clean α-Al2O3(0001) surface, Al atom (bonded to O and 2 C, and to 3 O of the surface) of intact adsorbed AlMe2(OiPr), surface concentration Γ = 0.73 nm⁻² by PBEsol ΔSCF on r²SCAN+rVV10 geometries (remark: its lab check passed, but had no case like this; its calibration, in a metal, may not carry over; at best metastable, as a reacted form is lower) -> core-level Al 2p3/2 binding energy (from the vacuum level of the adsorbate-free surface, calibrated to one measured line) 79.67 eV
aqueous HF/acetic acid etch step that breaks the Si-Ge bond of the SiGe model cluster Si(GeH3)(OH)2-GeH3, 1 M pre-complexed etchant, +3 explicit H2O, associative route by PBE0-D3(BJ)/SMD//B3LYP-D4 (remark: this method missed its lab check; ωB97M-V's barriers for Ge and SiGe are far above those from measured etch rates) -> Gibbs energy barrier at 25 °C (largest rise from the reactants or any minimum reached first) 54.9 kJ/mol, log10 of the Eyring rate per bond in s⁻¹ (25 °C, 1 mol/L of preassociated etchant) 3.2
amorphous In-Ga mixed oxide with a molar In-to-Ga ratio of 1:1, hydroxyl's O at an O vacancy holding two H (charge +2) by LAK ΔSCF on r²SCAN geometries (remark: a learned potential made the glass; some sites aren't minima in HSE06) -> scatter (1σ) of the core-level O 1s binding-energy shift (over 4 sites) 0.11 eV
Si–C scission (cluster: SiF3-CH3, model for: low-k OSG, etchant: aq. HF2⁻), extra explicit waters: 3, etchant: 1 M, mechanism: associative by DLPNO-CCSD(T)/CBS//B3LYP-D4 plus ωB97M-V/SMD solvation (remark: this method missed its lab check; the change with temperature is unreliable) -> log10 of the Eyring rate per bond in s⁻¹ (80 °C, 1 mol/L of etchant) -6.5
aqueous Si-Si cleavage reaction between H3PO4 and the Si(SiH3)F2-SiH3 cluster model of silicon, extra explicit waters: 3, etchant: 1 M, mechanism: associative by PBE0-D3(BJ)/SMD//B3LYP-D4 (remark: this method missed its lab check; the change with temperature is unreliable) -> log10 of the Eyring rate per bond in s⁻¹ (80 °C, 1 mol/L of etchant) -1.8, log10 of the Eyring rate per bond in s⁻¹ (160 °C, 1 mol/L of etchant) -1.0
hydroxylated m-HfO2(-111) surface (OH coverage: 2.3 nm⁻² terminal, 2.3 nm⁻² bridging), band of the torsion of CH3 bonded to Si (one mode per cell) at the reacting site after the step O-H* + SiMe2(NMe2)2 → O-SiMe2(NMe2)* + HNMe2, 1.3 nm² per periodic cell by rev-vdW-DF2 (remark: such values missed their lab check in r2SCAN+rVV10; the product may have lower forms; less sure, as it couples to atoms that were held) -> harmonic wavenumber 307 cm-1
gas-phase reaction SiI4 + HF → SiFI3 + HI by ωB97M-V//PBE0-D3(BJ) -> reaction enthalpy at 298 K -57.9 kJ/mol, Gibbs energy of reaction at 298 K and 1 bar -64 kJ/mol, Gibbs energy of reaction at 500 K and 1 bar -69 kJ/mol, Gibbs energy of reaction at 700 K and 1 bar -75 kJ/mol
dissociative electron attachment to gas-phase InF producing In⁻ and F by PBE0-D3(BJ)//ωB97X-D3(BJ) (remark: not checked against measurements; an atom's spin-orbit lowering may be too small) -> thermochemical threshold energy at 0 K 4.85 eV
a-Si3N4 with an areal density of 4.3 per nm² for NH2 and 4.3 per nm² for NH, reaction NH2* + BuNH2 → C4H10N* + NH3 (BuNH2 = butylamine), in-plane cell area 1.16 nm² by HSE06-D3(BJ)//r²SCAN+rVV10 (remark: r2SCAN+rVV10 missed its lab check on barriers; a higher saddle may lie on the way; its edge-sharing tetrahedra may be unusually reactive; one patch of a glass that a learned potential made; the slab has a lower form) -> activation barrier (from the adsorbed state) 1.80 eV, transition-state energy (relative to the separated reactants) 0.88 eV
doubly H-occupied O vacancy in amorphous gallium zinc oxide (Ga/Zn = 1/5), site average by DFT-HSE06 (remark: a learned potential made the glass; not checked against measurements) -> lowest single-hop barrier (charge 0, H moves among the metals) 0.69 eV, lowest single-hop barrier (charge 0, from two H on metals to one H on metal and a hydroxyl) 1.96 eV, lowest single-hop barrier (charge 0, from two H on metals to H2) 1.88 eV
V_O in amorphous In-Ga-O (In:Ga = 2:1 at. ratio) by HISS + transition-state theory with r²SCAN prefactors (remark: a learned potential made the glass; not checked against measurements) -> standard deviation over samples of the activation energy of the defect's diffusivity (charge +2, 100 to 400 °C) 0.27 eV
B-tantala (No. 15), substitutional vanadium impurity at the Ta site by DD-RSH-CAM (remark: less sure for a partly filled d or f shell; the carriers may be the host's own; a charge may not be stable; this method missed its lab check) -> transition level above valence band (+2/0) 1.84 eV, transition level below conduction band (+2/0) 3.81 eV